{"formula": "cubic diamond (carbon)", "case": "Na substitutional (Na(C)), charge +1, 2 unpaired electrons", "xc": "r²SCAN", "remark": "rough, as its spin state depends on the k-points", "Na–C distance to the 4 nearest C neighbors [angstrom]": 1.92, "harmonic sodium–carbon stretch constant for the 4 closest carbon atoms [eV/Å²]": 16.4}
{"formula": "4H-SiC", "sg": "P63mc", "case": "Na on Si's site, 4H polytype, quasi-cubic (k) Si site, charge -3", "xc": "HSE06", "remark": "from a small supercell, whose images affect the defect strongly", "Na–C distance to the 3 nearest C neighbors [angstrom]": 2.16, "harmonic sodium–carbon stretch constant for the 3 closest carbon atoms [eV/Å²]": 6.8, "d(Na–C) for the 4th nearest C atom [angstrom]": 2.18, "spring constant along the line from sodium to the 4th closest carbon atom [eV/Å²]": 6.1}